a free-standing (001) film of 6 cation layers cut from tetragonal (P42/nmc) HfO2, indexed on a 3.6 × 3.6 × 5.2 Å cell, at +3% biaxial strain, bare by LDA on r²SCAN+rVV10 geometries (remark: not checked against measurements) → E_rel of the parent bulk at equal strain (ref. unstrained bulk m-phase, P21/c) 277.2 meV per cation